First-principles data

compound  space group  case  functional  remark  result
aqueous-phase Si–N bond cleavage by H2O in the silicon nitride model cluster Si(NH2)F2-NH2  -  3 further explicit waters, in pure water, associative path  ωB97M-V/C-PCM//B3LYP-D4  this method missed its lab check; in ωB97M-V/SMD it lies below a neighboring minimum, so is no barrier from that side  first transition-state free energy referenced to the reactants at infinite separation (silicon–oxygen bond formation, 25 °C) 36.4 kJ mol⁻¹; ΔG of TS2 vs. separated reactants (H transfer, 25 °C) 41.2 kJ mol⁻¹; ΔG(TS3, 2 H transfers) vs. separated reactants at 25 °C 41.0 kJ mol⁻¹
initially bare Si0.5Ge0.5(100), with buckled dimers (p(2×2)), after adsorbing 9.8 Br per nm²  -  reaction 1/2 Br2(g) → Br(surface), 1.23 nm² cell  r2SCAN+rVV10  this method missed its lab check on metals; a rebuilt layer, which a real surface needn't reach; one random arrangement of the alloy  mean energy change of the reaction on going from zero to this coverage -1.74 eV; interval-averaged reaction energy (coverage from 8.2/nm² to the current coverage) -0.92 eV
TiN(111)/Hf0.5Zr0.5O2/TiN(111) heterostructure with an orthorhombic Hf0.5Zr0.5O2 layer  -  O atom (bonded to 2 Hf at 2.13 to 2.62 Å and 3 Ti at 2.17 to 2.19 Å; 1.3 Å outside the electrode's outer plane that the polarization points away from) in a stack  LAK ΔSCF on r2SCAN geometries  atoms' shifts narrowly missed their lab check; one small model of the interface; the stack's own moments are left out; the oxide's binding energies are probably too high  oxygen 1s photoelectron binding energy Eb below the Fermi level, calibrated to one experimental reference line 531.40 eV
reaction AlH2(Me-amd)* → AlH(Me-amd)* + H* on Al-terminated RuAl(100)  -  Me-amd: N,N'-dimethylacetamidinate  harmonic transition-state theory on RPBE//rev-vdW-DF2  -  log₁₀ of the forward rate constant kf (s⁻¹) at 200 °C 2.3; log₁₀ of the forward rate constant kf (s⁻¹) at 300 °C 4.2; log₁₀ of the forward rate constant kf (s⁻¹) at 400 °C 5.6; log10 of the reverse rate coefficient in s⁻¹ per surface site at 300 °C, for unit coverages of the reacting species 9.8; log10 of the reaction probability per gas-surface collision at 300 °C -4.9
aqueous conversion of [Bi(C2H3O2)(H2O)6]²⁺ (dodecahedral, singlet, ligand bound by 2 carboxyl O) to [Bi(C2H3O2)(H2O)7]²⁺ (square antiprismatic, singlet, ligand bound by 1 carboxyl O)  -  balanced by liquid water; ligand, in any protonation state: acetate  ωB97M-V/SMD//B3LYP-D4 with 12 explicit outer waters and a learned potential's vibrations  not checked against measurements; unsure by about 10 kJ/mol; a structure keeps a stray imaginary mode  standard Gibbs energy change (ΔG°, 25 °C) 11.0 kJ mol⁻¹
Al–S pair (neutral atoms, isolated)  -  lowest electronic state found, relative to the separate atoms  scalar-relativistic LDA  not checked against measurements  V(r = 0.4 Å) 1011.2 eV; V(r = 0.45 Å) 764.0 eV; V(r = 0.5 Å) 562.6 eV; V(r = 0.6 Å) 317.0 eV; V(r = 0.7 Å) 190.3 eV; V(r = 0.8 Å) 120.8 eV
non-crystalline InGaZnO4  -  O atom (bonded to 1 In, 2 Ga and 1 Zn at 1.92 to 2.08 Å), defect-free, quenched sample 6  HSE06 on r2SCAN geometries  such values missed their lab check; a learned potential made the glass  electric quadrupole coupling constant C_Q of the O-17 nucleus 1.07 MHz
polar orthorhombic (Pca21) HfO2 with Y on 6.25% of the cation sites, Sc on 6.25% of the cation sites and compensating vacancies on 3.12% of the O sites  -  stress-free, one quasi-random Hf28Y2Sc2O62 cell, uniform polarization reversal through the tetragonal structure  r2SCAN+rVV10  not checked against measurements  barrier height for polarization switching 45.0 meV per formula unit; relative energy of the reversed state (initial state = 0, dopants not redistributed) 18.4 meV per formula unit; switched charge density along c divided by two (Ps) 44.9 μC cm⁻²
an O vacancy with added H near the interface of amorphous Al2O3 on amorphous InGaZnO4  -  5.1 Å into the amorphous Al2O3 from interface 1  r2SCAN meta-GGA  one site in one model; not checked against measurements  binding energy of H relative to a free H atom (positive if bound), charge state +1 before and after binding 3.91 eV
amorphous In-Ga-Zn oxide (In:Ga:Zn = 3:2:1)  -  O atom (bonded to 2 Ga and 1 Zn; 2.97 Å from the defect) at interstitial H (charge +1; as a hydroxyl; nearest metals In at 2.6 Å, Ga at 2.6 Å, In at 2.8 Å, In at 3.1 Å and In at 3.1 Å)  LAK on r2SCAN geometries  such values missed their lab check; a learned potential made the glass; includes a lasting rearrangement of the glass  electric quadrupole coupling constant C_Q of the O-17 nucleus 4.14 MHz
gaseous Fe(O2CH)  -  name: (formato)iron  ωB97M-V//ωB97X-D3(BJ)  not checked against measurements  vertical detachment energy of the anion 1.54 eV
gaseous AlMe2(NHMe)  -  name: dimethyl(methylamido)aluminium  ωB97M-V//ωB97X-D3(BJ)  -  vertical ionization energy 8.74 eV
Mg_i in amorphous W2C  -  relaxed from the largest voids, mean over sites  PBEsol on r2SCAN geometries  the same calculation in r2SCAN missed its lab check; a learned potential made the glass; single hops understate the barrier to diffusion  min Em (single hop) 3.01 eV; solution energy at the transition state of the lowest-barrier hop (bulk Mg reference) 3.90 eV
the reaction SiHOH* → SiOH* + H* on Ru/Si-terminated CsCl-type RuSi(110)  -  -  rev-vdW-DF2  -  TS Si···H distance (bond cleavage) 2.43 angstrom; imaginary frequency of the transition state (magnitude, rigid slab) 258 1/cm; net QTAIM charge on the adsorbate in the transition state -0.02 e; zero-point vibrational energy correction to the forward reaction barrier -0.05 eV
one Ar atom on free-standing monolayer h-BN with a six-atom hole (one ring) whose 6 rim atoms each carry one H  -  -  HSE06-D3(BJ) on r2SCAN+rVV10 geometries  r2SCAN+rVV10 missed its lab check on the few such cases measured; partly strain, at r2SCAN+rVV10's lattice constant  saddle-point energy for passage through the sheet, referenced to the gas phase 1.79 eV; activation energy for permeation from the physisorbed state 1.88 eV
Cu(100) with 1.0 Cl/nm² on the terrace  -  etch step *Cu + *Cl → CuCl(g) (the Cu is an adatom, and takes Cl from the terrace), 1.01 nm² cell  transition-state theory on RPBE//r2SCAN+rVV10  not checked against measurements; a higher saddle may lie on the way; the products lie above the transition state  log10 of the first-order rate constant k (s⁻¹) for crossing the barrier at 25 °C 9.6; log10 of the first-order rate constant k (s⁻¹) for crossing the barrier at 250 °C 11.0; log10 of the first-order rate constant k (s⁻¹) for crossing the barrier at 600 °C 11.7
boron carbide (B4C)  Cm  Ge substitutional on C (GeC), on the 2a site with 6 B neighbours at a mean 1.74 Å  r2SCAN meta-GGA  -  Bader charge of the Ge atom in charge state 0 0.32 e
amorphous phase of In-Ga-Zn-O with 1:3:2 cation stoichiometry  -  O atom (bonded to 2 Ga and 1 Zn at 1.87 to 2.20 Å), defect-free, quenched sample 1  HSE06 on r2SCAN geometries  such values missed their lab check; a learned potential made the glass  electric quadrupole coupling constant C_Q of the O-17 nucleus 5.88 MHz
gaseous RuCp(allyl)(CO)⁻  -  doublet, rearranged, anion of: (allyl)(carbonyl)(cyclopentadienyl)ruthenium  ωB97X-D3(BJ)  the ion is at best metastable  stockholder (Hirshfeld) charge on Ru 0.23 e; Hirshfeld spin population on the Ru atom 0.78
Si (Fd-3m) with Al on 0.463% of the Si sites (2.3×10²⁰ cm⁻³)  -  periodic array of neutral dopants, at the undoped r2SCAN lattice, no spin-orbit coupling  LAK on r2SCAN geometries  not checked against measurements  doping-induced valence band edge shift (aligned at the host cores) 0.056 eV; Bloch spectral weight of the VB edge 94 %; percentage contribution of aluminum to the valence band maximum (VBM) 1.8 %; energy shift of the bottom of the conduction band on doping, with the cores of the host atoms lined up 0.017 eV; fraction of spectral weight preserved at the conduction band edge 99 %; Al-projected weight of the conduction-band edge 0.3 %
initially clean monoclinic ZrO2(-111) with 5.3 O per nm² each replaced by 2 F  -  removal of one surface atom as ZrF4(g), 1.33 nm² cell  HSE06//r2SCAN+rVV10  not checked against measurements; an upper bound  energy cost of removal at the easiest site found, with any ligands abstracted from the surface 3.54 eV
gaseous IrCp  -  name: (cyclopentadienyl)iridium  binary-encounter-Bethe (BEB) theory on Hartree-Fock orbitals with an ωB97M-V threshold  not checked against measurements; Hartree-Fock's electronic state may differ from DFT's  peak electron-impact total ionization cross section (TICS) 17.6 Å²; E(σ_max) for electron-impact ionization 71 eV
the gas-phase dissociation SnF4(thf) → SnF4 + THF  -  thf: tetrahydrofuran  ωB97M-V//ωB97X-D3(BJ)  not checked against measurements  BDE(0 K) 1.08 eV
amorphous In-Ga-Zn oxide (In:Ga:Zn = 2:1:2)  -  O atom (bonded to 2 In and 2 Ga; 3.59 Å from the defect) at interstitial H (charge -1; as H on metal; nearest metals Ga at 1.7 Å, Ga at 1.8 Å, In at 2.7 Å, Zn at 3.0 Å and Ga at 3.3 Å)  r2SCAN meta-GGA  not checked against measurements; a learned potential made the glass; usually not the lowest form at this charge; without the cell's charged background, about 0.2 eV higher per unit of positive charge; with the core hole its sign may differ  initial-state oxygen 1s core-electron binding energy minus its mean value in the film without defects 0.25 eV; initial-state chemical shift of the O 1s XPS binding energy from the same atom's defect-free value 0.14 eV
one Pd atom on free-standing pristine monolayer 1H-MoS2  -  where it lands, in a periodic sheet of 81 atoms  HSE06+rVV10 on r2SCAN+rVV10 geometries  -  E_HOMO − E_vac (atom side) -6.15 eV; lowest unoccupied level relative to vacuum on the atom side -4.11 eV
the gas-phase dissociative ionization e⁻ + MoCp2H → MoCpH⁺ + Cp + 2 e⁻  -  -  B2GP-PLYP-D3(BJ)//ωB97X-D3(BJ)  not checked against measurements  0 K thermochemical limit for the reaction 11.59 eV
diamond (carbon)  -  Mg on a lattice site (MgC), charge 0, spin 1, about C3v symmetry  DD-PBE0 on HSE06 geometries  -  net unpaired spin on all carbon atoms combined 1.88 electrons; net unpaired spin on all magnesium atoms combined 0.13 electrons
the reaction CHNH2* → CNH2* + H* on Si-terminated MnP-type RhSi(011) (axes b < a < c)  -  -  r2SCAN+rVV10//rev-vdW-DF2  not checked against measurements  reaction energy with each species adsorbed separately 0.53 eV
delta-SnAu  P63/mmc  -  RPBE  not checked against measurements  square of the intraband plasma energy along the a axis 53.2 eV²; square of the intraband plasma energy along the c axis 42.9 eV²
amorphous Al2O3 film surface with an areal OH density of 7.2/nm²  -  iodoethane adsorbed, 1.11 nm² cell, gas at 10 Pa  transition-state theory on ωB97M-V//r2SCAN+rVV10  not checked against measurements; one patch of a glass that a learned potential made; the slab has a lower form  log10(equilibrium coverage) of the molecularly adsorbed species at 250 °C, as a fraction of sites and with reactions neglected -6.4
amorphous In-Ga mixed oxide with a molar In-to-Ga ratio of 3:1  -  Ga atom (neighbours O at 1.84, 1.95, 1.96 and 1.98 Å; H at 1.76 Å; nearest metal In at 2.95 Å; 1.76 Å from the defect) at an O vacancy holding one H (charge +1; as H on metal; the missing O was bonded to 1 In and 2 Ga; nearest metals Ga at 2.1 Å, In at 2.3 Å, Ga at 2.7 Å, Ga at 3.3 Å and In at 3.5 Å)  r2SCAN ΔSCF  not checked against measurements; a learned potential made the glass; without the cell's charged background, about 0.2 eV higher per unit of positive charge  Ga 2p core-level binding energy shift relative to the Ga average in the defect-free film 0.27 eV
La-doped, O-deficient tetragonal ZrO2 (P42/nmc) with La on 6.25% of cation sites and compensating vacancies on 1.56% of O sites  -  clamped to the polar phase's (111) plane at +3% biaxial strain, in its own lowest orientation, one quasi-random Zr30La2O63 cell  DFT (PBEsol)  not checked against measurements; the tetragonal cell is distorted, and is tetragonal only on average  average high-frequency dielectric constant ε∞ 5.38